DFT results

- Sn2Ge2S3Se (Cm, no. 8), under biaxial strain of -1% in the (001) plane: PBEsol (remark: doubtful) longest center-to-vertex distance in the Ge coordination polyhedron 3.103 Å
- MoNi5 (Cmmm, no. 65), under 8 GPa: r2SCAN calculated electronic band gap 0.00 eV
- YCuMnGe2 (I-4m2, no. 119): LDA V/N 16.1 Å³/atom
- NbRu5Al4 (P4/mmm, no. 123): revTPSS near-Fermi-level density of states (DOS, window half-width ≈ 0.2 eV) 0.631 states/eV per atom
- NbPt2 (Immm): LDA near-Fermi-level density of states (DOS, window half-width ≈ 0.2 eV) 0.550 states/eV per atom, mean carrier speed at the Fermi energy 6.118 10⁵ m/s
- Rb2CaCl2I2 (I4/mmm, no. 139): HSE06 calculated electronic band gap 5.24 eV
- YZrBi (P4/nmm, no. 129): HSE06 elastic constant C33 153.2 GPa, elastic constant C44 41.08 GPa, Poisson's ratio (Voigt–Reuss–Hill average) 0.294
- InGaY4As6 (Cm, no. 8): MACE-MPA-0 (machine-learned potential) frequency of the lowest Γ-point optical mode (negative values denote imaginary frequencies) 39.01 cm-1
- half-Heusler ZrPtSn, uniaxial strain ε = +3% along [001]: PET-OMAD-S (machine-learned potential) frequency of the lowest Γ-point optical mode (negative values denote imaginary frequencies) 157.8 cm-1
- Pt3Al (Fm-3m), on the lattice of Cu3Al: PBEsol calculated electronic band gap 0.00 eV
- Sc4CSe3 (Cmmm, no. 65): MACE-MPA-0 (machine-learned potential) compression modulus 96 GPa
- Sc6SiGeC2 (Fm-3m, no. 225): r2SCAN V/N 17.3 Å³/atom
- Ge4Si (R3m): r2SCAN a-axis length 3.975 Å, unit cell dimension c 48.67 Å, ρ 4.766 g cm⁻³, mean distance to the closest neighbouring atom 2.421 Å
- Y4Te3Se5 (Fmm2): r2SCAN V/N 25.4 Å³/atom
- GeSe2 (I-42d, no. 122), fixed GeS2 cell: PBEsol mean distance to the closest neighbouring atom 2.352 Å, average distance from the Se site to its 2 nearest neighbors 2.352 Å
- SrGa2S2Se2 (Cccm, no. 66): PBEsol (remark: without LO-TO splitting) maximum zone-center phonon frequency (no LO-TO splitting) 368 cm-1